First-principles data

formula & symmetry & case & method & remark & result \\
\hline
PtRu2Sc3 & P-3m1, No. 164 & Al substitutional on Pt, substitution level 1/6 & HSE06 & - & DOS within ~0.4 eV of EF 0.322 states/eV per atom \\
ZnCdMgSe3 & P3m1, No. 156 & - & PET-OMAD-S (machine-learned potential) & - & volume per atom 26 Å^3/atom \\
Ag3Pd13 & Amm2, No. 38 & Cu substitutional on Pd (site 5 of 7), substitution level 1/26 & r2SCAN & - & DOS within ~0.4 eV of EF 1.284 states/eV per atom \\
Sn3InPt2Sr2 (010) surface & Cm, No. 8 & 11.1 Å thick layer & HSE06 & - & calculated energy band gap 0.0 eV \\
Cr3Ti2TaP3 & Amm2, No. 38 & - & PBEsol & - & volume per atom 13 Å^3/atom \\
AlPtCoMn (110) surface & F-43m, No. 216 & 4.2 Å thick layer & LDA (VWN) & doubtful: it includes the strain energy of another functional's geometry & E_surf 2.3 J/m2 \\
AgPd6Fe2 (001) surface & C2/m, No. 12 & 7.6 Å thick layer & EAM (force field) & - & E_surf 1.9 J/m2 \\
LiBC & P63/mmc & - & MACE-MPA-0 (machine-learned potential) & - & volume per atom 8 Å^3/atom \\
ordered Ba0.5Ca1.5WO3F4 & P1, No. 1 & - & r2SCAN & doubtful: it includes the strain energy of another functional's geometry & formation energy per atom -3.4 eV atom⁻¹ \\
Ta2ZrSi2 & P4/mbm, No. 127 & W substitutional on Zr, substitution level 1/6 & r2SCAN & - & DOS within ~0.4 eV of EF 0.391 states/eV per atom \\
SnGa2Co2 (0001) surface & P-3m1, No. 164 & 4.9 Å thick layer & LDA & doubtful: it includes the strain energy of another functional's geometry & E_surf 1.7 J/m2 \\
FeRbS2O8 & P-3, No. 147 & neutral S self-interstitial, supercell size: 36 atoms & PBEsol+U & not the ground state & total spin moment ms of the cell 15 Bohr magnetons; maximum local spin moment 4.277 Bohr magnetons \\
IrBaP & Cmce, No. 64 & - & BEEF-vdW & - & DOS within ~0.4 eV of EF 0.489 states/eV per atom \\
ordered In0.5Ga0.5LuO3 & C2/m, No. 12 & - & HSE06 & - & mean nearest-neighbour (NN) distance of gallium for a coordination number of 6 2.046 angstrom; mean nearest-neighbour (NN) distance of indium for a coordination number of 6 2.164 angstrom \\
PdMnP (100) surface & P4/nmm, No. 129 & 7.3 Å thick layer & r2SCAN & - & spin polarisation near the Fermi level 2.72 %; maximum local spin moment 3.810 Bohr magnetons \\
Al2Mo2Ti (100) surface & P4/mbm, No. 127 & 13.5 Å thick layer & rev-vdW-DF2 & - & WF 4.4 eV \\
L12 Ir3Nb & - & - & OFR2 & - & DOS within ~0.4 eV of EF 0.427 states/eV per atom \\
RuSeTe (001) surface & P21/c, No. 14 & 12.3 Å thick layer & PBEsol & doubtful: this method may have relaxed the cell to another structure than the given one & E_surf 0.9 J/m2 \\
Pt3Ba (10-10) surface & R-3m, No. 166 & 5.2 Å thick layer & PBEsol & - & E_surf 1.4 J/m2 \\
3R-molybdenum disulfide & R3m, No. 160 & Ge substitutional on Mo, substitution level 1/16 & LDA & doubtful: it includes the strain energy of another functional's geometry & substitution energy E_sub 5.3 eV \\
magnesium boron nitride (0001) surface & P63/m, No. 176 & 8.9 Å thick layer & HSE06 & - & average nearest-neighbor distance 1.744 angstrom; slab thickness between the outermost nuclei 6.992 angstrom; closest atom–atom distance 1.498 angstrom \\
ordered Ge0.125Si0.875 & R-3m, No. 166 & - & BLYP & - & DOS within ~0.4 eV of EF 0.465 states/eV per atom \\
ZrHfLaKO6 & Cm, No. 8 & - & vdW-DF2 & doubtful: the cell and its end members may not have kept one structure & ΔH_mix relative to KLaZr2O6 (C2/m) and KLaHf2O6 (C2/m) 0.094 meV per atom \\
palladium sulfide (101) surface & P42/mmc, No. 131 & 6.0 Å thick layer & r2SCAN & - & WF 5.9 eV \\
Y3PTe2 & P-3m1, No. 164 & - & r²SCAN+SOC & - & formation energy per atom -1.7 eV atom⁻¹ \\
Pd2AuSn4 & R-3m & (10-11) surface, 3.7 Å film & HSE06 & doubtful: it includes the strain energy of another functional's geometry & E_surf 0.7 J/m2 \\
In3AuMg12 & P4/mmm, No. 123 & neutral Au antisite on the Mg site (site 2 of 5), relative to the pure elements, supercell of 32 atoms & OFR2 & doubtful: it includes the strain energy of another functional's geometry & formation enthalpy -0.6 eV \\
SnAg8 & I4/mmm, No. 139 & - & PBEsol & doubtful & DOS within ~0.2 eV of EF 0.238 states/eV per atom \\
PbSrBa2Se4 & P2/m, No. 10 & neutral vacancy on the Se sublattice (next to 3 Ba, 2 Pb and 1 Sr), relative to the pure elements, supercell of 32 atoms & LDA & doubtful: it includes the strain energy of another functional's geometry & formation enthalpy 4.1 eV \\
Sn2VS5Se & Cm, No. 8 & two-dimensional (2D) nanosheet, thickness 1 layer & MGGAC & - & net magnetic moment μ 0.1 μB/atom \\
Zr3GeO8 & I-42m & Ru substituting for Ge, 1 in 4 & PBEsol & doubtful & calculated widest band gap in the vicinity of the Fermi level 1.459 eV \\
manganese thiochromite & P-1, No. 2 & neutral vacancy on the Cr sublattice, relative to the pure elements, supercell of 28 atoms & MACE-MPA-0 (machine-learned potential) & doubtful & formation enthalpy 1.9 eV \\